DFT results

- H interstitial in amorphous In-Ga-Mg-O (In:Ga:Mg = 1:1:1), per-site values, averaged: r²SCAN (remark: a learned potential made the glass; not checked against measurements; some of its traps are shallow in r2SCAN, and may ionise in a larger cell) E_rel of OH next to two trapped electrons (charge -1, hydride taken as zero) -0.44 eV